Calculated properties

## Si₂Cl₆ adsorbed on freestanding monolayer h-BN, not dissociated, surface concentration 0.74E14 cm-2
r2SCAN+rVV10 results
smallest interatomic distance between non-bonded adsorbate Cl and surface B atoms: 3.39 Å
largest Δr(Si–Si) upon adsorption: 0.030 Å
largest Si-Cl bond length change upon adsorption: 0.002 Å